Calculated properties

AM05 run on CNTi2W2 (space group Imm2) finished: near-Fermi-level density of states (DOS, window half-width ≈ 0.4 eV) = 0.689 states/eV per atom
r2SCAN+D3(BJ) run on CaCdCl2H2O2 (space group P3m1), superlattice with a 1 + 1 repeat finished: CBM effective mass = 0.47 m_0
GGA-PBE run on Zn4SSe2Te (space group I-42m) finished: hole effective mass (harmonic mean over directions) = 0.242 m_0
r2SCAN+rVV10 run on BN, 2D sheet, double layer, interlayer rotation 180°, N at the B top site finished: ionisation energy = 6.08 eV
rSCAN run on Bi2Te3, 2D sheet (remark: doubtful: it includes the strain energy of another functional's geometry) finished: enthalpy of formation = -0.24 eV atom⁻¹
PBE+D3(BJ) run on InS, 2D sheet, parallel-stacked bilayer with S in the hollow position finished: a-axis lattice constant = 3.864 angstrom, mean nearest-neighbor separation = 2.530 angstrom, thickness excluding van der Waals radii = 13.23 angstrom, distance between the centres of the two layers = 8.054 angstrom
GGA-PBEsol run on MgO2Zn (space group Pmc21) finished: CBM effective mass = 0.27 m_0
GGA-PBEsol run on F2NbO4Ta (space group Pmmm), superlattice with a 3 + 3 repeat finished: enthalpy of formation = -2.86 eV atom⁻¹
PBE+D3(BJ) run on MoSe2, 2D sheet finished: electron affinity χ = 3.72 eV
GGA-PBEsol run on GeRh2Si (space group Pmc21), superlattice with a 1 + 1 repeat finished: average volume per atom = 14.1 Å3/atom
PBE+D3(BJ) run on GaInSe2, 2D sheet (remark: doubtful) finished: ionisation energy = 6.05 eV
PBEsol+D3(BJ)+SOC run on CuI, 2D sheet, bilayer, 180° twist, I on top of I finished: computed Eg (direct) = 1.502 eV
MACE-MPA-0 (machine-learned potential) run on Fe2Ru (space group Fmmm) finished: average volume per atom = 12.9 Å3/atom
GGA-PBE run on Hf2N6NbVZr2 (space group P3m1), superlattice with a 2 + 2 repeat finished: net magnetization = 0.03 Bohr magnetons per atom
BLYP run on Cu3PdN (space group Pm-3m) finished: near-Fermi-level density of states (DOS, window half-width ≈ 0.4 eV) = 0.135 states/eV per atom
GGA-PBEsol run on ScYInGaN4 (space group R3m), 1 + 1 superlattice finished: enthalpy of formation = -0.91 eV atom⁻¹